First-principles data

Formula, Symmetry, System, Method, Remark, Result
YSc₂N₃, Cmcm, "(100) surface, 17.1 Å film", DFT-HSE06, -, theoretical smallest direct gap 1.741 eV
Ti2IrPtCu2Al2, P-4m2, "neutral Pt vacancy, 32-atom cell, from the pure elements", MACE-MPA-0 (machine-learned potential), doubtful: it relaxed to a cell whose proportions differ from the given one's by over 8%, defect formation energy 3.18 eV
BaIn₂Te₄, I422, "(100) surface, 16.9 Å film", DFT-PBEsol, -, electron affinity 4.30 eV
Ge2S3Se, -, sheet, DFT-r2SCAN, -, energy of formation -0.22 eV per atom
W₂S₃Te, C2/m, "ultrathin sheet, 2 layers", DFT (LDA), -, ionization potential 4.52 eV
MgBeSe₂, Cm, -, DFT-HSE06, -, lattice constant a 12.89 Å; lattice constant b 3.867 Å; lattice constant c 6.925 Å
In₉Ga₂Sn, Pmmm, -, DFT-HSE06, -, density of states within about 0.4 eV of the Fermi level 0.406 states/eV per atom
BaCaLaNbO₆, Cm, -, SevenNet-0+D3(BJ) (machine-learned potential), -, energy of mixing from Ba2LaNbO6 and Ca2LaNbO6 in the C2/m structure 17.64 meV/atom
Nb₃As₂P, Imm2, "As_P⁰, 36-atom cell, from the pure elements", DFT-PBEsol, -, defect formation energy 0.72 eV
CaNiPN, P4/nmm, "(100) surface, 5.4 Å film", DFT-PBEsol, -, surface energy 1.40 J/m²
Ta₂Nb₂CN, P3m1, "(112̄0) surface, 4.7 Å film", DFT-HSE06, doubtful, density of states within about 0.2 eV of the Fermi level 0.523 states/eV per atom
V₂CS₂, P3̄m1, "ultrathin sheet, 1 layer", rVV10, -, energy of formation -0.76 eV per atom
SrNi₂F₆, C2/m, -, DFT-r2SCAN, -, volume 13.8 Å³ per atom
Y₃MnAl₃Si₂, P6̄2m, "(101̄0) surface, 5.9 Å film", DFT-PBEsol, not the ground state, net moment 0.32 μB per atom
La₂Cu₃Ga, Fmmm, -, DFT-r2SCAN, -, energy of formation -0.32 eV per atom
LaInF₆, Fm3̄m, "Hᵢ⁰, 32-atom cell", DFT (LDA), "doubtful: differences from other cells or methods may come from unequal k-meshes, smearings or other settings", largest spin moment on one atom 0.352 μB